Computed values

| Formula | Case | Method | Remark | Result |
|---|---|---|---|---|
| α-quartz SiO2(10-10) with 7.6 vicinal silanols per nm² | band of the antisymmetric deformation of CH3 bonded to Si (6 modes per cell) at the reacting site after the step O-H* + SiMe3(NMe2) → O-SiMe3* + HNMe2, 1.3 nm² cell | DFT (PBEsol) | not checked against measurements; the product may have lower forms | infrared intensity (per cell, field normal to the surface) 10 km/mol |
| bare RuO2(110) | etch step *OH + *OH → *O + H2O(g) (H2O forming from OH and a neighbouring OH; once the site has reacted with 2 HF), 1.18 nm² cell | r2SCAN+rVV10 | other bonds change too; r2SCAN+rVV10's magnetism here may be an artefact; the initial surface may have a lower form | zero-point correction to the reaction energy (to the separated products) -0.17 eV |
| Ru(CO)₅* on RuAl(100) (Al-terminated) with 16.1 H per nm² pre-adsorbed | lateral cell area: 1.61 nm² | rev-vdW-DF2 | - | shortest bond from adsorbate Ru to surface Al 2.71 Å; shortest bond from adsorbate C to surface Al 2.14 Å; shortest bond from adsorbate C to surface Ru 2.08 Å; shortest bond from adsorbate O to surface Al 1.96 Å; longest Ru-C bond length within the adsorbate 2.09 Å; longest C-O bond length within the adsorbate 1.44 Å |
| aluminum silicate model compound SiF₃-OAl(OH)₂(H₂O) undergoing Si–O rupture through acidic hydrolysis with H₃O⁺ in aqueous medium | 1 M etchant, 3 more waters treated explicitly, associative channel | ωB97M-V/C-PCM//B3LYP-D4 | this method missed its lab check; includes the metal's uptake of water; the metal may hold too few waters; forms with a further bridge, which can be much lower, were left out | Gibbs energy of the reactant complex relative to the separated reactants (25 °C) -35.7 kJ/mol; Gibbs energy of the first transition state relative to the separated reactants (Si-O forms and H transfer, 25 °C) -12.3 kJ/mol; Gibbs energy of the first intermediate relative to the separated reactants (adduct, 25 °C) -21.0 kJ/mol; Gibbs energy of the second transition state relative to the separated reactants (2 H transfers, 25 °C) 7.2 kJ/mol; Gibbs energy of the second intermediate relative to the separated reactants (adduct, 25 °C) -16.2 kJ/mol; Gibbs energy of the third transition state relative to the separated reactants (Si-O breaks and H transfer, 25 °C) 10.7 kJ/mol |